DFT results

We ran r²SCAN on an Ir-on-Co substitution (site 4 of 5) in Co$_{5}$Pt$_{7}$ (Cm) (1 in 15) and found that its energy of substitution is 0.4 eV. We ran r²SCAN on Sr$_{4}$CaB$_{3}$PN$_{5}$ (P4/mmm) (close pair) and found that its shortest P–P distance is 3.397 angstrom. When the (11-20) surface of SrPdNiZn (R3m) (6.4 Å film) is calculated with r²SCAN, the D(E) averaged from about 0.2 eV below to about 0.2 eV above E$_{F}$ is 0.629 states/eV per atom. When the (11-20) surface of ScAu2AgGa2 (P-3m1) (6.7 Å film) is calculated with DFT-LDA, the E$_{vac}$ − E$_{F}$ is 4.8 eV. When a (0 0 1)-oriented V$_{2}$Mo$_{5}$ surface (C2/m) (13.6 Å film) is calculated with r²SCAN, the E$_{vac}$ − E$_{F}$ is 3.7 eV. We ran r²SCAN on a (11$\bar{2}$0)-oriented CdInAsS surface (R3m) (8.5 Å film) and found that its EA is 4.0 eV. When SrAu2AgZn2 (P-3m1) is calculated with DFT-LDA, the D(E) averaged from about 0.2 eV below to about 0.2 eV above E$_{F}$ is 0.388 states/eV per atom. We ran GGA-PBEsol on a (1 0 0)-oriented Nb$_{4}$W$_{5}$ surface (I4/mmm) (19.2 Å film) and found that its specific surface energy is 3.9 J m-2. We ran r²SCAN on Hf substituting for Mg in MgO (Fm-3m) (1 in 27) and found that its calculated widest band gap in the vicinity of the Fermi level is 5.426 eV and its calculated energy separation between the highest filled and lowest empty states is 0.000 eV. In experiments on undoped MgO (rock salt, Fm-3m), the band gap is 7.7 eV. We ran r2SCAN+rVV10 on Zr$_{2}$Pt$_{2}$TeS$_{2}$Se$_{5}$ (Pm) and found that its average bond length from S to its 3 closest atoms is 2.444 angstrom and its average bond length from Te to its 3 closest atoms is 2.890 angstrom. When a sheet of In2SiS2Se (P-1) (2 layers) is calculated with rVV10, the energy of cleavage is 0.5 J m-2. When the (100) surface of BaRuP (P4/nmm) (4.0 Å film) is calculated with HSE (remark: doubtful), the D(E) averaged from about 0.2 eV below to about 0.2 eV above E$_{F}$ is 0.801 states/eV per atom. When the (110) surface of HfPdAgAl (F-43m) (9.1 Å film) is calculated with rev-vdW-DF2, the specific surface energy is 1.6 J m-2. We ran r²SCAN on a neutral N interstitial in Zr3Rh2AuAl3 (P-62m) (27-atom cell) (remark: doubtful: the average over energy may be far from the value at the Fermi level itself, and can even change the other way) and found that its D(E) averaged from about 0.4 eV below to about 0.4 eV above E$_{F}$ is 0.376 states/eV per atom. When Sc substituting for Ti in MgTi2O5 (C2/c) (1 in 12) is calculated with r²SCAN, the energy of substitution is 1.7 eV. We ran HSE on an As-on-Se substitution in ordered CdSe$_{0.125}$Te$_{0.875}$ (P3m1) (1 in 4) and found that its calculated widest band gap in the vicinity of the Fermi level is 1.374 eV and its calculated energy separation between the highest filled and lowest empty states is 0.000 eV. When an In-on-Tl substitution in Tl$_{2}$ZrBr$_{6}$ (R$\bar{3}$) (1 in 8) is calculated with HSE (remark: doubtful: it includes the strain energy of another functional's geometry), the energy of substitution is 0.4 eV. When a free-standing 2D crystal of TaPtSe$_{3}$Te (Cm) (4 layers) is calculated with rev-vdW-DF2, the D(E) averaged from about 0.2 eV below to about 0.2 eV above E$_{F}$ is 0.557 states/eV per atom. When Ba$_{8}$SbAs$_{3}$H$_{4}$ (I4mm) is calculated with GGA-PBEsol, the hole conductivity effective mass (directional harmonic mean) is 0.318 m0 and the mixing energy relative to Ba$_{2}$SbH and Ba$_{2}$AsH in the P4/nmm structure is 5.761 meV/atom. When AlTa$_{2}$W$_{5}$ (Pm) is calculated with MACE-MPA-0 (machine-learned potential), the ΔH$_{f}$ is 0.0 eV atom⁻¹. When Mg$_{2}$Rh$_{2}$Si (P4/mbm) is calculated with OFR2, the D(E) averaged from about 0.4 eV below to about 0.4 eV above E$_{F}$ is 0.406 states/eV per atom. We ran GGA-PBEsol on Ti$_{2}$CAs (P6$_{3}$/mmc) and found that its elastic tensor component C$_{33}$ is 313.5 GPa, its elastic tensor component C$_{44}$ is 157.9 GPa and its Poisson's ratio ν$_{H}$ in the Hill approximation is 0.294. When a (0001)-oriented film of AsTe$_{2}$ (about 11 Å thick) is calculated with HSE, the E$_{vac}$ − E$_{F}$ is 5.3 eV. When a Cu-on-Ir substitution (site 1 of 3) in La$_{2}$ScIr$_{4}$Sb$_{3}$ (C222) (1 in 12) is calculated with optB88-vdW (remark: doubtful: it includes the strain energy of another functional's geometry), the energy of substitution is -0.1 eV.